| compound | symmetry | case | method | atomic volume [Å3/atom] |
|---|---|---|---|---|
| MgCd$_{4}$S$_{2}$Se$_{3}$ | #160 | -4.5% uniaxial deformation along [0001] | Hartree-Fock | 28.3 |